{"compound": "Mg3Rh2Sb4", "space_group": "Cc", "method": "r2SCAN+rVV10", "formation energy [eV atom⁻¹]": -0.38}
{"compound": "Ca4Ni3CoSi8O24", "space_group": "P2", "method": "r2SCAN+U", "formation energy [eV atom⁻¹]": -2.88}
{"compound": "Ir1 Ru1 Se6 Ta1", "space_group": "Pmn21", "method": "r2SCAN+rVV10", "formation energy [eV atom⁻¹]": -0.59}
{"compound": "Ag2SbXeF11", "space_group": "C2/c", "method": "r2SCAN+rVV10", "formation energy [eV atom⁻¹]": -1.68}
{"compound": "Cu1 Ga1 Mo1 O5", "space_group": "Pc", "method": "r²SCAN", "formation energy [eV atom⁻¹]": -1.71}
{"compound": "Ge1 Mg3 O5", "space_group": "R-3m", "method": "r²SCAN", "formation energy [eV atom⁻¹]": -2.66}
{"compound": "V6SiC3", "space_group": "P21/m", "method": "r²SCAN", "formation energy [eV atom⁻¹]": -0.55}
{"compound": "Li1 Mn1 P1", "space_group": "P-62m", "method": "r²SCAN", "formation energy [eV atom⁻¹]": -0.61}
{"compound": "β-LiPb", "space_group": "Pm-3m", "method": "r²SCAN", "formation energy [eV atom⁻¹]": -0.32, "observed": "formation enthalpy = -61.2 kJ/mol (β-brass type, 298 K)"}
{"compound": "Ge1 Ni1 O5 Tl2", "space_group": "P-1", "method": "r2SCAN+U", "formation energy [eV atom⁻¹]": -1.28}
{"compound": "Ge1 Mg1 S3", "space_group": "C2221", "system": "non-spin-polarized", "method": "r2SCAN+rVV10", "formation energy [eV atom⁻¹]": -0.89}
{"compound": "Au3 Ir2", "space_group": "P-3m1", "method": "r²SCAN", "formation energy [eV atom⁻¹]": 0.05}
{"compound": "Co4 Hf1 Mg2 Mo1", "space_group": "P4/mmm", "method": "r²SCAN", "formation energy [eV atom⁻¹]": -0.02}
{"compound": "TlCd2AuS4", "space_group": "I4/m", "method": "r²SCAN", "formation energy [eV atom⁻¹]": -0.44}
{"compound": "ReFeNi2", "space_group": "P-1", "method": "r²SCAN", "formation energy [eV atom⁻¹]": -0.04}
{"compound": "Sb1 Se4 Y1", "space_group": "P21/m", "method": "r2SCAN+rVV10", "formation energy [eV atom⁻¹]": -0.97}
{"compound": "O12 V2 Y5", "space_group": "P-1", "method": "r2SCAN+U", "formation energy [eV atom⁻¹]": -3.51}
{"compound": "C5 Mn12 Ti12", "space_group": "F-43m", "method": "r²SCAN", "formation energy [eV atom⁻¹]": -0.37}
{"compound": "Hf3 Zn11", "space_group": "Immm", "method": "r²SCAN", "formation energy [eV atom⁻¹]": -0.21}
{"compound": "S5 Sc2 Ta1", "space_group": "P63/mmc", "method": "r2SCAN+rVV10", "formation energy [eV atom⁻¹]": -1.73}
{"compound": "Bi2Te", "space_group": "P-3m1", "method": "r2SCAN+rVV10", "formation energy [eV atom⁻¹]": -0.15}
{"compound": "Bi2PdHfO6", "space_group": "P21/c", "method": "r2SCAN+rVV10", "formation energy [eV atom⁻¹]": -1.91}
{"compound": "Ag1 Cu2 Ir1", "space_group": "Fm-3m", "method": "r²SCAN", "formation energy [eV atom⁻¹]": 0.28}
{"compound": "Ge1 Mn2 O4", "space_group": "P-42m", "method": "r²SCAN", "formation energy [eV atom⁻¹]": -1.82}